{"formula": "LiCuIn2F8", "sg": "C2/m", "xc": "HSE", "remark": "doubtful: it includes the strain energy of another functional's geometry", "mixing enthalpy with respect to C2/m CuInF4 and C2/m LiInF4 [meV per atom]": 10.79}